| Formula | Space group | Case | Functional | Remark | Result |
|---|---|---|---|---|---|
| Mg3Cd3S2Se4 | P3m1 | Hg substituting for Cd (next to 3 S and 1 Se), 1 in 12 | DFT-r2SCAN | - | substitution energy 1.2 eV |
| ilmenite-type magnesium metasilicate | - | Fe_Si, Fe doping level: 12.5% | DFT-r2SCAN | doubtful: the run may have ended in a false, metastable or unconverged electronic or spin state | a 4.766 angstrom; unit cell dimension c 13.58 angstrom; average of the 6 shortest interatomic distances from the doping site 1.919 angstrom; volumetric strain based on volume per atom 1.625 % |
| Sc₃Se | Cmcm | (001) slab, 4.2 Å thick | r2SCAN+D3(BJ)-ATM+SOC | - | E_surf 1.7 J m⁻² |
| MnPt₆Ni₅ | P2/m | (001) slab, 12.9 Å thick | DFT-r2SCAN | doubtful: it includes the strain energy of another functional's geometry | E_surf 1.7 J m⁻² |
| Sc₆FeZn₅ | Immm | - | DFT-PBEsol | - | bulk modulus B 90 GPa |
| TiVC | I4₁md | (110) slab, 4.3 Å thick | DFT-r2SCAN | - | work function 4.0 eV |
| Rb₄KH₅ | R3̄m | (112̄0) slab, 6.2 Å thick | DFT-HSE06 | - | E_surf 0.3 J m⁻² |
| Fe₂Al | P3̄m1 | (0001) slab, 5.1 Å thick | DFT-r2SCAN | - | magnetic moment per atom 1.8 μB/atom |